Calculated properties

With r²SCAN+U+rVV10, we obtain for the (11-20) surface of CsMnI3 in P63/mmc (ending in half a plane of CsMnI over 2 I) an energy of the lowest unoccupied surface state below the CBM of 0.19 eV and a half the trace of the surface stress tensor (tensile positive) of 0.1 N/m.
Calculations on Z-phase CrNbN (001) (N-terminated, with Nb beneath) with r²SCAN yield a surface energy per unit area of 1.18 J/m².
With r²SCAN with HSE06 band edges, we obtain for N on S's site in Ta2Ni3S8 in Pbam (site 4g at 0.01 0.85 0, in the growth that favours it most) a midgap formation energy of 2.57 eV.
Calculations on the (100) surface of Ga2TeSe4 in I4/m (ending in 2 Se over Ga2Te, from the bulk band edges) with HSE yield an ionization potential of 6.44 eV.
Calculations on the point defect V(C) in orthorhombic ruthenium tetracarbonyl in Ibam, #72 (8j, frac. coords. 0.26 0.94 0) with r²SCAN+rVV10 with HSE06 band edges yield a zero-phonon line for electron capture in charge state 0 of 1.94 eV and a lattice reorganization energy λ (e⁻ capture, initial q = 0) of 1.31 eV.
With HSE, we obtain for C on Bi's site in Ba2MgBiSb in Cmc21 a (0/-1) CTL above the VBM of 0.68 eV and a (0/-1) CTL below the CBM of 0.52 eV.
Calculations on Mg on Y's site in Y4N2S3 in Pnnm (site 4g at 0.21 0.44 0) with r²SCAN with HSE06 band edges (remark: further charges may be stable) yield a (+2/+1) CTL above the VBM of 0.97 eV, a (+2/+1) CTL below the CBM of 1.16 eV, a (+1/-1) CTL above the VBM of 0.97 eV and a (+1/-1) CTL below the CBM of 1.16 eV.
Calculations on rhombohedral ordered Mg0.5Hg0.5Te (10-14) in R3m, #160 (terminated by a half layer of MgHg, with 2 Te beneath, from the bulk band edges) with r²SCAN+rVV10 yield an EA of 5.11 eV.
With r²SCAN, we obtain for rhombohedral zinc hexafluorostannate (10-14) in R-3, #148 (terminated by a half layer of F, with a half layer of F and ZnSnF2 beneath) an E_SS − E_V (filled surface states) of 0.80 eV and a half the trace of the surface stress tensor (tensile positive) of 0.5 N/m.
With r²SCAN, we obtain for tetragonal CaCr2Al10 (100) in P4/nmm, #129 (terminated by 4 Al, with 4 Al and CrAl beneath) an E_vac − E_F of 4.15 eV.
With r²SCAN, we obtain for monoclinic lanthanum vanadate (102) in P2_1/c, #14 (terminated by 2 O (out of LaVO4), with LaVO2 (out of LaVO4) and LaVO4 beneath) an E_SS − E_V (filled surface states) of 0.84 eV and a half the trace of the surface stress tensor (tensile positive) of 0.4 N/m.
Calculations on orthorhombic Cs2MnV2O6Br2 (010) in Cmm2, #35 (MnBr2-terminated, with O beneath, from the bulk band edges) with HSE yield an EA of 4.70 eV.